Calculated properties

DFT-LDA gives Heusler VFe2Al (under biaxial strain of +2% in the (110) plane) a volume of 11 Å³/atom.
r2SCAN meta-GGA gives La3AgGeS7 [P63] (+1% biaxial strain in the (0001) plane) a strain normal to the (0001) plane of -0.848 %.
DFT (PBEsol) gives orthorhombic HfSn2SiO8 [Cmmm, orthorhombic] ((001)-plane biaxial strain: +3%, cell clamped out of plane) (remark: without LO-TO splitting) a top optical phonon of 728 cm-1.
DFT (PBEsol) gives CoAl7 [Pmmm] a longest distance from Al to its first shell of neighbours of 2.969 Å.
PET-MAD-S 1.6 (machine-learned potential) predicts that monoclinic ordered AlSb0.25P0.25As0.5 [Pm, monoclinic] (uniaxially strained by +0.75% along [001]) has a volume of 24 Å³/atom.
DFT-LDA predicts that cubic Fe4Co3Pd [Im-3m, cubic] (uniaxially strained by +1.5% along [111]) has a volume of 11 Å³/atom.
MACE-MPA-0 (machine-learned potential) predicts that trigonal GaCu [P3m1, trigonal] has a volume of 15 Å³/atom.
r2SCAN meta-GGA gives orthorhombic lead palladium oxide (PbPdO2) [Imma, orthorhombic] ([001] axis strained by +1.5%, remaining dimensions unchanged) (remark: doubtful: the gap is so narrow that the bands may be crossed or inverted) a calculated smallest direct gap of 0.652 eV.